Simulation summary

When Re20Zn3Al7 [P4/mmm] is calculated with r2SCAN meta-GGA, the magnetic moment per atom is 0.00 μB/atom.

We ran r2SCAN+rVV10 on BeGeN<sub>2</sub> [No. 33] and found that its magnetic moment per atom is 0.00 μB/atom.

We ran GGA-PBEsol on Sc<sub>6</sub>Hg<sub>2</sub>N (scandium mercury nitride) [No. 225] and found that its magnetic moment per atom is 0.00 μB/atom.

When CsScHf3Zr8N16 [R3m] is calculated with r2SCAN meta-GGA, the magnetic moment per atom is 0.00 μB/atom.

When Mn<sub>2</sub>Fe<sub>3</sub>Si (manganese iron silicide) [No. 194] is calculated with r2SCAN meta-GGA (remark: the magnetic order is undecided), the magnetic moment per atom is 0.00 μB/atom.

When MnFe<sub>6</sub>CoRhPt [No. 99] is calculated with r2SCAN meta-GGA, the magnetic moment per atom is 2.42 μB/atom.

When Ta<sub>5</sub>N<sub>8</sub>F [No. 12] is calculated with r2SCAN meta-GGA, the magnetic moment per atom is 0.00 μB/atom.

We ran r2SCAN meta-GGA on HoPtAl [Pnma] (remark: 4f moments left out) and found that its magnetic moment per atom is 0.00 μB/atom.

We ran r2SCAN meta-GGA on NiZnAl<sub>2</sub> intermetallic [No. 123] and found that its magnetic moment per atom is 0.00 μB/atom.

We ran r2SCAN meta-GGA on Ti<sub>5</sub>C<sub>2</sub>N [No. 166] (remark: the magnetic order is undecided) and found that its magnetic moment per atom is 0.00 μB/atom.

We ran r2SCAN meta-GGA on Zn<sub>8</sub>TeSe<sub>2</sub>S<sub>5</sub> [No. 1] and found that its magnetic moment per atom is 0.00 μB/atom.

When gamma′-trinickel aluminide [No. 221] is calculated with r2SCAN meta-GGA, the magnetic moment per atom is 0.23 μB/atom. Experimentally, it has a saturation moment per atom of 0.0563 μB (magnetization measurement).

When TaNiB (tantalum nickel boride) [No. 62] is calculated with r2SCAN meta-GGA, the magnetic moment per atom is 0.00 μB/atom.

When Al<sub>2</sub>VO<sub>4</sub> (aluminum vanadium oxide) [No. 91] is calculated with r2SCAN meta-GGA, the magnetic moment per atom is 0.00 μB/atom.

When MgIn<sub>2</sub>F<sub>4</sub> (magnesium indium fluoride) [No. 135] is calculated with r2SCAN+rVV10, the magnetic moment per atom is 0.00 μB/atom.

When Al<sub>28</sub>Ti<sub>3</sub>O<sub>45</sub> (aluminum titanium oxide) [No. 150] is calculated with r2SCAN meta-GGA, the magnetic moment per atom is 0.00 μB/atom.

We ran r2SCAN+rVV10 on Cd<sub>2</sub>TeF<sub>2</sub> [No. 164] and found that its magnetic moment per atom is 0.00 μB/atom.

We ran r2SCAN meta-GGA on V<sub>16</sub>Zn<sub>5</sub>Ga<sub>3</sub>C<sub>6</sub> (vanadium zinc gallium carbide) [No. 187] (remark: the magnetic order is undecided) and found that its magnetic moment per atom is 0.01 μB/atom.

We ran r2SCAN+rVV10 on Sc3Ti2Ta2AlB8C2 [P-6m2] and found that its magnetic moment per atom is 0.00 μB/atom.

When Ti3Mo5C3 [P4/mmm] is calculated with r2SCAN meta-GGA, the magnetic moment per atom is 0.00 μB/atom.

We ran r2SCAN meta-GGA on ZrNbAl<sub>6</sub> intermetallic [No. 123] and found that its magnetic moment per atom is 0.00 μB/atom.

We ran r2SCAN meta-GGA on Nd<sub>2</sub>PtSi<sub>3</sub> (neodymium platinum silicide) [No. 180] (remark: 4f moments left out) and found that its magnetic moment per atom is 0.00 μB/atom.

When Ba<sub>4</sub>PbTi<sub>3</sub>O<sub>12</sub> (barium lead titanium oxide) [No. 44] is calculated with r2SCAN meta-GGA, the magnetic moment per atom is 0.00 μB/atom.

We ran r2SCAN meta-GGA on Sc<sub>6</sub>In<sub>2</sub>O (scandium indium oxide) [No. 225] and found that its magnetic moment per atom is 0.42 μB/atom.

We ran r2SCAN meta-GGA on NH<sub>4</sub>Lu<sub>2</sub>Be<sub>2</sub>F<sub>11</sub> [No. 146] and found that its magnetic moment per atom is 0.00 μB/atom.

When AlWO<sub>4</sub> (aluminum tungsten oxide) [No. 12] is calculated with r2SCAN meta-GGA, the magnetic moment per atom is 0.00 μB/atom.

We ran r2SCAN meta-GGA on NaCl-type protactinium mononitride and found that its magnetic moment per atom is 0.00 μB/atom.

When BiGaGe6O16 [Pmmn] is calculated with r2SCAN meta-GGA, the magnetic moment per atom is 0.00 μB/atom.

We ran r2SCAN meta-GGA on YOs4Si2 [P42/mnm] and found that its magnetic moment per atom is 0.00 μB/atom.

We ran r2SCAN meta-GGA on ScTi3V4W4B8C4 [Amm2] and found that its magnetic moment per atom is 0.00 μB/atom.

When Sc<sub>4</sub>VCr<sub>7</sub>B<sub>8</sub>C<sub>4</sub> [No. 38] is calculated with r2SCAN meta-GGA (remark: the magnetic order is undecided), the magnetic moment per atom is 0.02 μB/atom.

When L12 VCo<sub>3</sub> is calculated with GGA-PBEsol, the magnetic moment per atom is 0.00 μB/atom.